Computed values

## Mo2Te3S (space group No. 8), 2D sheet, 2 layers
r2SCAN+rVV10 results
remark: doubtful
electron affinity (EA): 4.70 eV

## CaMg2Bi2 (0001) (space group No. 164), 22.8 Å film
GGA-PBE results
electron affinity (EA): 3.29 eV

## BC8 silicon (001), 6.7 Å film, hydrogen-capped
HSE results
electron affinity (EA): 3.40 eV

## GaAl2As3 (100) (space group No. 44), 4.0 Å film
PW91 results
electron affinity (EA): 3.54 eV